At the HSE06 on r2SCAN geometries level, an O atom (bonded to 2 In and 1 Ga; 3.01 Å from the defect) at an O vacancy holding one H (charge -1; as H on metal; the missing O was bonded to 2 In, 1 Ga and 1 Zn; nearest metals Zn at 1.6 Å, In at 2.0 Å, In at 2.7 Å, Ga at 3.3 Å and Zn at 3.4 Å) in amorphous InGaZnO4 of low density (5.53 g/cm³) (remark: such values missed their lab check; a learned potential made the glass; metals trap two of the electrons, and in HSE06 such forms are almost never as stable as charge +1; includes a lasting rearrangement of the glass) shows a C_Q(¹⁷O) of 4.27 MHz.
At the LAK on r2SCAN geometries level, an O atom (bonded to 2 In and 1 Zn; to 2 In and 2 Zn without the defect; 3.75 Å from the defect) at an O vacancy holding one H (charge +1; as H on metal; the missing O was bonded to 2 In and 2 Zn; nearest metals Zn at 2.0 Å, In at 2.2 Å, Zn at 2.2 Å, In at 2.3 Å and Ga at 3.7 Å) in a-In–Ga–Zn–O with cation ratio In:Ga:Zn = 5:1:6 (remark: such values missed their lab check; a learned potential made the glass) shows a C_Q(¹⁷O) of 4.96 MHz.
According to r2SCAN with semicore states, an O atom (bonded to 2 Ga and 1 Zn at 1.79 to 2.08 Å) in amorphous In-Ga-Zn oxide (In:Ga:Zn = 1:3:2) (defect-free, quenched sample 1) (remark: such values missed their lab check; a learned potential made the glass) has a C_Q(¹⁷O) of 4.79 MHz.
At the HSE06 on r2SCAN geometries level, an O atom (bonded to 3 Ga; 3.50 Å from the defect) at interstitial H (charge -1; as a hydroxyl; nearest metals Ga at 2.4 Å, Ga at 2.4 Å, Ga at 2.8 Å, Ga at 3.0 Å and Ga at 3.3 Å) in amorphous Ga2O3 (remark: such values missed their lab check; a learned potential made the glass; metals trap two of the electrons, and in HSE06 such forms are almost never as stable as charge +1; includes a lasting rearrangement of the glass) shows a C_Q(¹⁷O) of 5.83 MHz.